Calculated properties

Task: estimate the DFT-PBEsol result for SnAl2Rh2 (space group P-3m1, no. 164).
Answer: lowest ω_opt(Γ) (< 0 if imaginary) 121.9 cm⁻¹

Q: What does r2SCAN+SOC give for InGa5ScSb7 (space group R3m)?
A: The mean atomic volume is 30.7 A^3/atom.

Q: What does optB86b-vdW give for Lu2Sc2S3O4 (space group Amm2)?
A: The directional harmonic mean hole mass ⟨1/m_h*⟩⁻¹ is 0.773 m0.

Q: What does vdW-DF-cx give for PdLaSi (space group P-6m2, no. 187) (remark: doubtful: it relaxed to a cell whose proportions differ from the given one's by over 8%)?
A: The lowest ω_opt(Γ) (< 0 if imaginary) is 109.6 cm⁻¹.

Q: What does LDA (VWN) give for IrRuSc2 (space group P4/mmm, no. 123) (remark: doubtful: it includes the strain energy of another functional's geometry)?
A: The ΔE_mix vs. Pm-3m ScIr and Pm-3m ScRu is -41.10 meV per atom.

Task: estimate the PET-OMAD-S (machine-learned potential) result for ordered In0.25Ga0.75P0.25As0.75 (space group P3m1, no. 156).
Answer: mean atomic volume 23.4 A^3/atom

Q: What does DFT-PBEsol give for MoTi3C3N (space group Amm2, no. 38)?
A: The Θ_D (elastic) is 891.8 K.

Q: What does DFT (LDA) give for Co3K2CsSe6 (space group C2/m, no. 12)?
A: The ΔE_mix vs. R-3m KCoSe2 and R-3m CsCoSe2 is 8.164 meV per atom.

Q: What does DFT-HSE06 give for sodium disulfide (space group Cmce, no. 64)?
A: The calculated energy gap is 2.98 eV.

Q: What does PET-MAD-S 1.6 (machine-learned potential) give for LiGaSe2 (space group P-4m2)?
A: The incompressibility is 40 GPa.

Q: What does r2SCAN+D3(BJ)-ATM+SOC give for Rb4AuI2Cl (space group P2/m)?
A: The enthalpy of formation is -1.55 eV atom⁻¹.

Task: estimate the DFT-PBEsol result for ordered CdSe0.2Te0.8 (space group R3m, no. 160) (-1% biaxial strain in the (0001) plane) (remark: without LO-TO splitting).
Answer: highest optical phonon frequency at Γ 184 cm⁻¹

Q: What does DFT-r2SCAN give for AgZn (space group R-3m, no. 166)?
A: The crystallographic density D_x is 9.136 g/cm^3, the average nearest-neighbor distance is 2.771 Å, the lattice constant a is 2.858 Å, the c is 13.35 Å and the average nearest-neighbor distance at the 12-coordinate Zn site is 2.814 Å.

Task: estimate the HISS result for SnZnNa2STe3 (space group Cm, no. 8).
Answer: mean atomic volume 32.6 A^3/atom

Q: What does DFT-r2SCAN give for Zn4BaGeSi2 (space group P4/mmm, no. 123)?
A: The mean density of states in a window of roughly ±0.2 eV centred on E_F is 0.202 states/eV per atom.

Task: estimate the DFT-r2SCAN result for AuMnHf2 (space group P4/mmm, no. 123).
Answer: enthalpy of formation -0.29 eV atom⁻¹

Task: estimate the MACE-MPA-0+D3(BJ) (machine-learned potential) result for RhBaAsO6 (space group P312, no. 149).
Answer: mean atomic volume 14.8 A^3/atom

Q: What does DFT-PBEsol give for GaZn2AgSr (space group Imm2, no. 44)?
A: The incompressibility is 60 GPa.

Task: estimate the rVV10 result for ordered Zr0.5Ti2.5Te2 (space group Cmmm, no. 65).
Answer: calculated energy gap 0.00 eV

Task: estimate the DFT-HSE06 result for B2NAs (space group Pmn21, no. 31) (remark: doubtful: it includes the strain energy of another functional's geometry).
Answer: enthalpy of formation 0.00 eV atom⁻¹

Task: estimate the LDA+SOC result for Tl2VF4 (space group I4/mmm, no. 139).
Answer: magnetic moment per atom 0.39 Bohr magnetons per atom

Q: What does RS-DDH give for ScSbO4 (space group Cmmm) (-1.6% uniaxial strain along [010])?
A: The calculated energy gap is 3.83 eV.

Q: What does MACE-MPA-0 (machine-learned potential) give for ScNbO4 (space group C2/m) (+0.8% biaxial strain in the (001) plane)?
A: The strain energy per atom is 1.690 meV per atom and the average in-plane stress (tensile positive) is 2.340 GPa.

Task: estimate the HISS result for LiZn2GaO4 (space group I-42m).
Answer: m_e* 0.35 m0